* ScGeBiTe4, chlorine dopant on a tellurium site (next to 3 Bi) in a sheet, 1 in 16: r2SCAN total spin magnetic moment of the cell 1 μB, maximum spin magnetic moment on a single atom 0.097 μB
* BiCa2SbO6 (#148), tin dopant on an antimony site, 1 in 4: HLE17 (remark: doubtful) total spin magnetic moment of the cell 0.412 μB, maximum spin magnetic moment on a single atom 0.030 μB
* Mg2SiO4 (Fd-3m), Rh substituting for Mg, 1 in 8: r2SCAN total spin magnetic moment of the cell 1 μB, maximum spin magnetic moment on a single atom 0.739 μB
* ilmenite-type CuVO3 (R-3), In substituting for Cu, 1 in 8: r2SCAN total spin magnetic moment of the cell 2 μB, maximum spin magnetic moment on a single atom 0.923 μB
* chalcopyrite cadmium silicon arsenide, iron dopant on a silicon site, 10% Fe: r2SCAN total spin magnetic moment of the cell 4 μB, maximum spin magnetic moment on a single atom 3.351 μB
* titanite-type CaGe2O5 (#15), magnesium dopant on a germanium site (4-fold site), 25% Mg: r2SCAN+D3(BJ)-ATM total spin magnetic moment of the cell 2 μB, maximum spin magnetic moment on a single atom 0.573 μB
* Zn2MgS2Se (#8), indium dopant on a magnesium site, 1 in 6: r2SCAN+D4 (remark: doubtful: the moment doesn't fit the electron count, so bands are partly filled on this k-mesh) total spin magnetic moment of the cell 0.889 μB, maximum spin magnetic moment on a single atom 0.223 μB
* Cu2Y2Te (#187), manganese dopant on a copper site (site 2 of 2), 25% Mn: TASK (remark: doubtful) total spin magnetic moment of the cell 3.373 μB
* Al2CoS4 (#141), phosphorus dopant on a sulfur site, 1 in 16: PBEsol (remark: not the ground state; doubtful: it relaxed to a cell whose proportions differ from the given one's by over 8%) total spin magnetic moment of the cell 10.89 μB, maximum spin magnetic moment on a single atom 2.098 μB
* NbLaBa2O6 (#12), tellurium dopant on a niobium site, 1 in 4: r2SCAN+D3(BJ)-ATM total spin magnetic moment of the cell 1 μB, maximum spin magnetic moment on a single atom 0.179 μB
* InGa3N2As2 (R3m), O substituting for N (next to 4 Ga), 25% O: LDA (remark: doubtful) total spin magnetic moment of the cell 0.167 μB, maximum spin magnetic moment on a single atom 0.089 μB
* ZrCs2Br5I (#107), neutral lithium interstitial defect, 36-atom cell: r2SCAN+rVV10 (remark: doubtful) total spin magnetic moment of the cell 1 μB, maximum spin magnetic moment on a single atom 0.257 μB
* AlSr2BaO4F (#140), germanium dopant on an aluminum site, 1 in 4: PBEsol total spin magnetic moment of the cell 0.999 μB, maximum spin magnetic moment on a single atom 0.145 μB
* Ni4FeMn5 (#83), neutral manganese-on-nickel antisite defect, 30-atom cell: r2SCAN+rVV10 total spin magnetic moment of the cell 75.95 μB, maximum spin magnetic moment on a single atom 3.753 μB
* CuMoWNb (#216), iron dopant on a copper site, 1 in 8: PBEsol (remark: doubtful: the moment doesn't fit the electron count, so bands are partly filled on this k-mesh) total spin magnetic moment of the cell 2.096 μB, maximum spin magnetic moment on a single atom 1.741 μB
* In2ScRbCl6 (#146), neutral chlorine interstitial, 30-atom cell: LDA (remark: doubtful) total spin magnetic moment of the cell 0.068 μB, maximum spin magnetic moment on a single atom 0.022 μB
* palladium selenite, hydrogen dopant on an oxygen site (3-fold site) in a sheet, 1 in 18: vdW-DF-C09 (remark: doubtful) total spin magnetic moment of the cell 0.333 μB, maximum spin magnetic moment on a single atom 0.095 μB
* tantala (#65), scandium dopant on a tantalum site, 1 in 12: PBEsol (remark: doubtful: the moment doesn't fit the electron count, so bands are partly filled on this k-mesh) total spin magnetic moment of the cell 0.648 μB, maximum spin magnetic moment on a single atom 0.086 μB
* InAl5Sb6 (Pm), Ti substituting for Al (site 3 of 5), 1 in 10: LDA total spin magnetic moment of the cell 0.999 μB, maximum spin magnetic moment on a single atom 0.817 μB
* lithium chromium pyrophosphate (#4), nitrogen dopant on an oxygen site (site 1 of 7), 1 in 28: r2SCAN total spin magnetic moment of the cell 11 μB, maximum spin magnetic moment on a single atom 2.560 μB
* ZrGe2N4 (R3m), Fe substituting for Ge (3-fold site), 1 in 8: PBEsol total spin magnetic moment of the cell 4 μB, maximum spin magnetic moment on a single atom 2.711 μB
* 15R-zinc sulphide, antimony dopant on a zinc site (site 2 of 5), 5% Sb: HSE06 total spin magnetic moment of the cell 1 μB, maximum spin magnetic moment on a single atom 0.314 μB
* WNiLaNaO6 (#11), lead dopant on a sodium site, 1 in 4: r2SCAN+rVV10 total spin magnetic moment of the cell 7 μB, maximum spin magnetic moment on a single atom 1.623 μB
* monoclinic TaBiBa2O6, vanadium dopant on a bismuth site, 1 in 4: PBEsol total spin magnetic moment of the cell 2 μB, maximum spin magnetic moment on a single atom 1.505 μB
* orthorhombic beryllium silicon nitride, gallium dopant on a beryllium site, 1 in 8: SCAN+rVV10 total spin magnetic moment of the cell 0.999 μB, maximum spin magnetic moment on a single atom 0.115 μB
* dimagnesium carbide (#225), palladium dopant on a magnesium site, 1 in 32: PBEsol (remark: doubtful: the moment doesn't fit the electron count, so bands are partly filled on this k-mesh) total spin magnetic moment of the cell 1.052 μB, maximum spin magnetic moment on a single atom 0.210 μB
* HgCd5Se6 (#8), copper dopant on a cadmium site (site 4 of 5), 1 in 15: r2SCAN (remark: doubtful) total spin magnetic moment of the cell 0.284 μB, maximum spin magnetic moment on a single atom 0.107 μB
* K4Na2AsBi (#187), sulfur dopant on an arsenic site, 1 in 4: LDA (remark: doubtful) total spin magnetic moment of the cell 0.001 μB, maximum spin magnetic moment on a single atom 0.000 μB
* 3R-copper gallium oxide, niobium dopant on a gallium site, 25% Nb: HSE06 total spin magnetic moment of the cell 2 μB
* lanthanum manganite (#62), neutral vacant lanthanum site, 40-atom cell: optPBE-vdW total spin magnetic moment of the cell 29 μB, maximum spin magnetic moment on a single atom 3.322 μB
* Hf3SnSSe7 (P3m1), neutral Se vacancy (site 3 of 7), 36-atom cell: EV93 (remark: doubtful: the moment doesn't fit the electron count, so bands are partly filled on this k-mesh) total spin magnetic moment of the cell 1.855 μB, maximum spin magnetic moment on a single atom 0.385 μB
* Al3Ga5TeSe7 (#156), antimony dopant on a selenium site (site 4 of 7), 3.57% Sb: rVV10 (remark: doubtful: the moment doesn't fit the electron count, so bands are partly filled on this k-mesh) total spin magnetic moment of the cell 0.623 μB, maximum spin magnetic moment on a single atom 0.057 μB